| compound | symmetry | experiment | method | result |
|---|---|---|---|---|
| Ba(H2PO2)2 | Ccce | Ba(H2PO2)2 (phase not stated): formation enthalpy = -1762.3 kJ/mol (298 K) | r²SCAN+rVV10 | formation energy from the elements -1.6 eV per atom |
| CuSe7SnY3 | P63 | density = 5.8564 g/cm³ (hexagonal, calculated from X-ray cell) | DFT (r2SCAN) | energy above the convex hull 31 meV atom⁻¹; cohesive energy of the solid 4.59 eV per atom; mass per unit volume 5.66 g cm⁻³; E_form (SOC) -1.483 eV per atom |
| cesium hexafluoroaurate | R-3 | - | DFT (r2SCAN) | Cs 5p electron count per atom (filled states) 6.0; centre of gravity of the occupied Cs 5p states with respect to the top of the valence band -3.82 eV; Au 5d electron count per atom (filled states) 7.9; centre of gravity of the occupied Au 5d states with respect to the top of the valence band -4.89 eV; F 2p electron count per atom (filled states) 5.5; centre of gravity of the occupied F 2p states with respect to the top of the valence band -1.90 eV |
| CoNi2Te3 | P21/m | - | r²SCAN+rVV10 | N(EF) 0.50 per eV per atom |